With r2SCAN, we obtain for CaNiSn2 (P21/m) a formation energy per atom of -0.5 eV per atom.

Calculations on La2AgAl5 (Cmcm, no. 63) with r2SCAN yield a 400–700 nm absorption cross section per volume of a sphere in water in the small-particle limit of 12 μm²/μm³ and a 700–1350 nm absorption cross section per volume of a sphere in water in the small-particle limit of 4.1 μm²/μm³.

Calculations on Hf3Rh4Ag (R-3m, no. 166) with r2SCAN yield a ρλ product along the least favorable axis of 15.5 ×10⁻¹⁶ Ω m².

Calculations on Zr2TaZn (P4/mmm, no. 123) with r2SCAN yield a lightness (L*) of 75, an a* (CIELAB colour) of 0.00, a yellowness (b*) of -4 and a CIELAB chroma of 4.